Ag2 Mg8 Ru1 (Immm) was studied in DFT-r2SCAN, where its EFG tensor eigenvalue Vzz for Ru equals -3.85 ×10²¹ V/m², its electric field gradient asymmetry η at the ruthenium nucleus equals 0.91, its magnitude of e²qQ/h at the Ru site equals 42.8 MHz, its highest ν_NQR(Ru) equals 11.5 MHz, its EFG tensor eigenvalue Vzz for Ag equals 2.83 ×10²¹ V/m² and its electric field gradient asymmetry η at the silver nucleus equals 0.52. Within DFT-r2SCAN, B4 Sc1 Y1 (P6/mmm) is found to have an EFG tensor eigenvalue Vzz for B of 0.45 ×10²¹ V/m², an electric field gradient asymmetry η at the boron nucleus of 0.00, a magnitude of e²qQ/h at the B site of 0.438 MHz and a highest ν_NQR(B) of 0.219 MHz. Within DFT-r2SCAN, Al3 Hf3 Ni1 Pd2 (P-62m) is found to have an EFG tensor eigenvalue Vzz for Hf of 8.82 ×10²¹ V/m², an electric field gradient asymmetry η at the hafnium nucleus of 0.38, a magnitude of e²qQ/h at the Hf site of 719 MHz, a highest ν_NQR(Hf) of 152 MHz, an EFG tensor eigenvalue Vzz for Ni of 2.29 ×10²¹ V/m² and an electric field gradient asymmetry η at the nickel nucleus of 0.00. SrZnSn2 (P21/m) was studied in DFT-r2SCAN (remark: metallic, and in good metals electrons carry most of the heat), where its bulk-to-shear modulus ratio equals 1.97, its longitudinal sound velocity vL equals 3.62 km/s, its shear sound velocity equals 1.99 km/s, its average sound velocity equals 2.22 km/s, its Debye temperature equals 219 K and its lower limit of lattice thermal conductivity equals 0.47 W/(m·K). Within r2SCAN+rVV10, Br6 Cs1 In5 (C2/m) is found to have an In–Br nearest-neighbor distance of 3.05 Å and a Cs–Br nearest-neighbor distance of 3.44 Å. FeTe2O5 (Pna21) was studied in r2SCAN+U, where its electron occupation of the 3d subshell per iron atom equals 6.1, its iron 3d band centre (filled states only, valence band top at zero) equals -3.35 eV, its electron occupation of the 5s subshell per tellurium atom equals 1.4, its tellurium 5s band centre (filled states only, valence band top at zero) equals -9.56 eV, its electron occupation of the 5p subshell per tellurium atom equals 1.9 and its tellurium 5p band centre (filled states only, valence band top at zero) equals -5.77 eV. Within r2SCAN+rVV10, PdSb3Se6 (P21/m) is found to have a heat of formation of -0.25 eV atom⁻¹. Mn1 Pt2 Rh5 (I4/mmm) was studied in DFT-r2SCAN, where its Mn–Rh nearest-neighbor distance equals 2.67 Å, its Rh–Rh nearest-neighbor distance equals 2.67 Å and its Pt–Pt nearest-neighbor distance equals 2.71 Å. La2CrNi3As4 (P-4m2) was studied in DFT-r2SCAN, where its centre of gravity of the occupied Ni 3d states with respect to the Fermi energy equals -2.10 eV, its electron occupation of the 4s subshell per arsenic atom equals 1.6, its centre of gravity of the occupied As 4s states with respect to the Fermi energy equals -11.72 eV, its electron occupation of the 4p subshell per arsenic atom equals 3.7 and its centre of gravity of the occupied As 4p states with respect to the Fermi energy equals -4.03 eV. Within DFT-r2SCAN, Ca1 Mg30 O32 Y1 (P4/mmm) is found to have a volume of 9.8 A^3/atom. MgZrSb2 (Imm2) was studied in r2SCAN+rVV10, where its ε2 at 3 eV excluding the intraband (Drude) term equals 12 and its ε2 at 5 eV excluding the intraband (Drude) term equals 10. Al1 Ca2 F1 O9 Si2 Ti1 (P1) was studied in DFT-HSE06, where its calculated VBM–CBM gap equals 5.24 eV.